Crystal & Symmetry & System & Theory & Remark & Result \\
\hline
orthorhombic SrCaCu4O6 & Pmm2 & - & PBEsol+DMFT & - & maximum PM-phase persistent d-shell moment 0.815 μB; largest instantaneous d-shell magnetic moment 0.930 μB \\
orthorhombic V2Al5Fe & Cmmm & - & PBEsol+DMFT & - & maximum PM-phase persistent d-shell moment 2.153 μB; largest instantaneous d-shell magnetic moment 2.482 μB \\
delafossite PdCoO2 & R-3m & - & PBEsol+DMFT & - & maximum PM-phase persistent d-shell moment 0.060 μB; largest instantaneous d-shell magnetic moment 1.030 μB; QP mass enhancement 1.224 \\
YNi2Pb & P63/mmc & - & PBEsol+DMFT & - & maximum PM-phase persistent d-shell moment 0.066 μB; largest instantaneous d-shell magnetic moment 0.983 μB; QP mass enhancement 1.254 \\
NiCo6Ag & P4/mmm & at 3 GPa & PBEsol+DMFT & - & maximum PM-phase persistent d-shell moment 1.400 μB; largest instantaneous d-shell magnetic moment 1.791 μB; QP mass enhancement 3.537 \\
tetragonal CaRuCuSi2 & I-4m2 & ε_biax = -1.5% in the (001) plane & PBEsol+DMFT & - & maximum PM-phase persistent d-shell moment 0.120 μB; largest instantaneous d-shell magnetic moment 1.400 μB; QP mass enhancement 1.075 \\
orthorhombic VW & Cmmm & - & PBEsol+DMFT & - & maximum PM-phase persistent d-shell moment 0.214 μB; largest instantaneous d-shell magnetic moment 1.841 μB; QP mass enhancement 1.199 \\
ZrNi2As2 & I4/mmm & - & PBEsol+DMFT & - & maximum PM-phase persistent d-shell moment 0.043 μB; largest instantaneous d-shell magnetic moment 0.964 μB; QP mass enhancement 1.153 \\
rhombohedral WRu4NiAl2 & R-3m & ε_biax = +2.4% in the (10-10) plane & PBEsol+DMFT & - & maximum PM-phase persistent d-shell moment 0.252 μB; largest instantaneous d-shell magnetic moment 1.477 μB; QP mass enhancement 1.370 \\
CsPdBr3 & P63/mmc & on the lattice of CsNiBr3 & PBEsol+DMFT & - & maximum PM-phase persistent d-shell moment 1.231 μB; largest instantaneous d-shell magnetic moment 1.403 μB \\
YNiSn2 & Cmcm & - & PBEsol+DMFT & - & maximum PM-phase persistent d-shell moment 0.048 μB; largest instantaneous d-shell magnetic moment 0.937 μB; QP mass enhancement 1.099 \\
hexagonal Hf4Ni3 & P6/mmm & - & PBEsol+DMFT & - & maximum PM-phase persistent d-shell moment 0.045 μB; largest instantaneous d-shell magnetic moment 1.052 μB; QP mass enhancement 1.101 \\
tetragonal CaMn2P2 & I4/mmm & (001) in-plane biaxial strain of +1%, no out-of-plane cell relaxation & PBEsol+DMFT & - & maximum PM-phase persistent d-shell moment 1.007 μB; largest instantaneous d-shell magnetic moment 2.119 μB; QP mass enhancement 2.356 \\
tetragonal Mn5B2Si & I4/mcm & - & PBEsol+DMFT & - & maximum PM-phase persistent d-shell moment 1.090 μB; largest instantaneous d-shell magnetic moment 2.168 μB; QP mass enhancement 2.307 \\
rhombohedral MoWS3Se & R3m & - & PBEsol+DMFT & - & maximum PM-phase persistent d-shell moment 0.000 μB; largest instantaneous d-shell magnetic moment 1.739 μB \\
orthorhombic NbPd2 & Immm & +1% [100] uniaxial strain & PBEsol+DMFT & - & maximum PM-phase persistent d-shell moment 0.139 μB; largest instantaneous d-shell magnetic moment 1.767 μB; QP mass enhancement 1.122 \\
hexagonal ZrCoSi & P6_3mc & - & PBEsol+DMFT & - & maximum PM-phase persistent d-shell moment 0.262 μB; largest instantaneous d-shell magnetic moment 1.430 μB; QP mass enhancement 1.322 \\
hexagonal TiCu3Al2 & P6_3/mmc & - & PBEsol+DMFT & - & maximum PM-phase persistent d-shell moment 0.254 μB; largest instantaneous d-shell magnetic moment 1.695 μB; QP mass enhancement 1.158 \\
rhombohedral Ta2Co3Cu & R-3m & - & PBEsol+DMFT & - & maximum PM-phase persistent d-shell moment 0.230 μB; largest instantaneous d-shell magnetic moment 1.487 μB; QP mass enhancement 1.315 \\
hexagonal W2Ir3Co3 & P-6m2 & ε_biax = -0.75% in the (11-20) plane & PBEsol+DMFT & - & maximum PM-phase persistent d-shell moment 0.306 μB; largest instantaneous d-shell magnetic moment 1.486 μB; QP mass enhancement 1.433 \\
W2Ti & Cmcm & - & PBEsol+DMFT & - & maximum PM-phase persistent d-shell moment 0.096 μB; largest instantaneous d-shell magnetic moment 1.595 μB; QP mass enhancement 1.050 \\
orthorhombic FePt2B & Pnma & lattice parameters set to FeCo2B values & PBEsol+DMFT & - & maximum PM-phase persistent d-shell moment 0.825 μB; largest instantaneous d-shell magnetic moment 1.834 μB; QP mass enhancement 1.772 \\
orthorhombic MnCr6Al6 & Immm & lattice parameters set to MnCr6Ga6 values & PBEsol+DMFT & - & maximum PM-phase persistent d-shell moment 3.396 μB; largest instantaneous d-shell magnetic moment 3.588 μB \\
monoclinic FeMn3Pd3 & Cm & - & PBEsol+DMFT & not the ground state & maximum PM-phase persistent d-shell moment 3.860 μB; largest instantaneous d-shell magnetic moment 3.957 μB \\
orthorhombic La2Rh2SiGeN2 & Imma & pressurized to 7.5 GPa & PBEsol+DMFT & - & maximum PM-phase persistent d-shell moment 0.032 μB; largest instantaneous d-shell magnetic moment 1.162 μB; QP mass enhancement 1.026 \\
monoclinic Hf5VC6 & C2/m & - & PBEsol+DMFT & - & maximum PM-phase persistent d-shell moment 0.185 μB; largest instantaneous d-shell magnetic moment 1.735 μB; QP mass enhancement 1.103 \\
hexagonal TaW4MoN6 & P-6m2 & (11-20) in-plane biaxial strain of +3%, no out-of-plane cell relaxation & PBEsol+DMFT & - & maximum PM-phase persistent d-shell moment 0.643 μB; largest instantaneous d-shell magnetic moment 1.872 μB; QP mass enhancement 1.274 \\
tetragonal TaCoPt2Al4 & P4/mmm & lattice parameters set to TaCoNi2Al4 values & PBEsol+DMFT & - & maximum PM-phase persistent d-shell moment 0.264 μB; largest instantaneous d-shell magnetic moment 1.404 μB; QP mass enhancement 1.286 \\
FeCuSi & Cmcm & at 4 GPa & PBEsol+DMFT & - & maximum PM-phase persistent d-shell moment 0.761 μB; largest instantaneous d-shell magnetic moment 1.844 μB; QP mass enhancement 2.053 \\
orthorhombic Cr3Al2B2 & Cmmm & ε_biax = +2% in the (001) plane & PBEsol+DMFT & not the ground state & maximum PM-phase persistent d-shell moment 2.624 μB; largest instantaneous d-shell magnetic moment 3.076 μB \\
tetragonal Mn3CoSn4 & P4/mmm & - & PBEsol+DMFT & - & maximum PM-phase persistent d-shell moment 3.132 μB; largest instantaneous d-shell magnetic moment 3.353 μB \\
orthorhombic MnCoB2 & Pmc2_1 & pressurized to 2 GPa & PBEsol+DMFT & - & maximum PM-phase persistent d-shell moment 0.902 μB; largest instantaneous d-shell magnetic moment 2.081 μB; QP mass enhancement 1.826 \\